First-principles data

r²SCAN+rVV10, against HSE06's band edges gives the point defect H_i in SrCsSb (space group No. 129) a defect's donor level, below the conduction-band bottom of 1.06 eV, an interstitial hydrogen's acceptor level above the valence-band top of 0.92 eV and a defect's deepest level, from the nearer band edge of 0.92 eV. PBE-D3(BJ) gives ATO-type SiO2 at 390 K and 8 bar an energy above the quartz form of 8.5 kJ/mol per T. DFT (r2SCAN) gives GdK7O5 (space group No. 1) a formation energy of -1.67 eV/atom. DFT (r2SCAN) predicts that Ba2TeO5 (space group No. 62) (no spin) has a formation energy of -2.31 eV/atom.